DFT results

## Br2 + Al(OH)2(NH2)(H2O) → NH2Br + AlBr(OH)2(H2O) (in water), 1 M in pure H2O, no dissociation, no explicit solvent waters
ωB97M-V/SMD//B3LYP-D4 results
remark: checked against only a few measurements
reaction Gibbs energy Δ_rG at 25 °C: 34.6 kJ/mol
change in electronic energy on reaction: 39.6 kJ/mol

## gallium zinc oxide (amorphous, 1 Ga per 5 Zn), Zn atom (bonded to 4 O; 2.56 Å from the defect) at an O vacancy holding two H (charge +2; as one H on metal and a hydroxyl; the missing O was bonded to 4 Zn; nearest metals Zn at 1.9 Å, Zn at 1.9 Å, Zn at 2.3 Å, Zn at 2.9 Å and Zn at 3.1 Å)
r2SCAN meta-GGA results
remark: such values missed their lab check; a learned potential made the glass
nuclear quadrupole coupling constant C_Q of ⁶⁷Zn: 25.0 MHz
electric-field-gradient (EFG) asymmetry η: 0.53

## Aurivillius-phase SBT in Cmc2_1, aluminum-on-strontium substitution (Al_Sr)
HSE06 hybrid DFT results
remark: a further charge may be stable; this method missed its lab check
maximum stable charge state: 1 e
lowest stable charge state: 0.00 e

## gallium zinc oxide (amorphous, 2 Ga per 1 Zn), Ga atom (bonded to 4 O at 1.80 to 1.89 Å), defect-free quenched configuration #5
r2SCAN with semicore states results
remark: such values missed their lab check; a learned potential made the glass; the sign means little, as η is near 1
C_Q(⁷¹Ga): -17.7 MHz